Crystal & Symmetry & Method & Remark & Magnetic moment [μB/atom] \\
\hline
Hf5As2N4 & R-3m & r2SCAN & - & 0.00 \\
Cu16In8Al8GeS31 & P1 & r²SCANh & - & 0.00 \\
tetragonal AgBi2O4 & P4/ncc, tetragonal & r2SCAN & - & 0.00 \\
trigonal La9C48O8 & P-3m1, trigonal & r2SCAN & - & 0.00 \\
trigonal Zn8Ti6V6N9 & P-3, trigonal & r2SCAN & - & 0.00 \\
rhombohedral AlBPN & R3m, rhombohedral & r²SCAN+rVV10 & - & 0.00 \\
Y4Bi2O11 & C2 & r2SCAN & - & 0.00 \\
tetragonal La6Sc4GaAl4BO24 & I-4c2, tetragonal & HSE06 & - & 0.00 \\
cubic Ti2RuOs & Fm-3m, cubic & r2SCAN & - & 0.00 \\
triclinic MnFe2GaO6 & P-1, triclinic & r²SCAN+U & - & 0.00 \\
rhombohedral Ba2Sc8Mg7Zr16C19 & R-3m, rhombohedral & r2SCAN & - & 0.00 \\
cubic Mg15ZnO16 & F-43m, cubic & r²SCAN0 & - & 0.00 \\
tetragonal K2Ge2SiO7 & P-421m, tetragonal & r²SCAN+rVV10 & - & 0.00 \\
rhombohedral La2Ni3 & R-3m, rhombohedral & r2SCAN & - & 0.34 \\
Al38VN39 & Cm & r2SCAN & the magnetic order is undecided & 0.03 \\
Li4Mg2Mn2Sc3AlO12 & P2 & r²SCAN+U & - & 0.00 \\
rhombohedral Ni2Te3 & R-3c, rhombohedral & r2SCAN & - & 0.00 \\
Ca2Ta8C9 & R-3m & revTPSS & - & 0.00 \\
Bi7Te5 & P-3m1 & r²SCAN+rVV10 & - & 0.00 \\
tetragonal Mg4Ti3O10 & I41/a, tetragonal & HSE06 & - & 0.00 \\
EuMgIn11Al3F24 & Cmmm & HSEsol & the magnetic order is undecided & 0.17 \\
tetragonal SmRu2Si2 & I4/mmm, tetragonal & LDA & 4f moments left out & 0.00 \\
trigonal Ti3H5O & P-3m1, trigonal & r2SCAN & - & 0.00 \\
Zr3Cd2B4 & P-3m1 & r²SCAN+rVV10 & - & 0.00 \\
Ti4AlC2Cl & P63/mmc & r2SCAN & - & 0.00 \\
Si3O3(PO4)2 & P-1 & r²SCAN+rVV10 & - & 0.00 \\
trigonal TaRh2B2 & P3121, trigonal & r2SCAN & - & 0.00 \\
Mg7AlSbTe7 & Pmm2 & r²SCAN+rVV10 & - & 0.00 \\
tetragonal MgCdZnF6 & P42nm, tetragonal & r2SCAN & - & 0.00 \\
trigonal Hf5NbC6 & P3112, trigonal & r2SCAN & - & 0.00 \\
(H3O)Ti2O3(HF)F3·2H2O & P21 & r²SCAN+rVV10 & - & 0.00 \\
monoclinic W3GaSi5 & C2, monoclinic & r2SCAN & - & 0.00 \\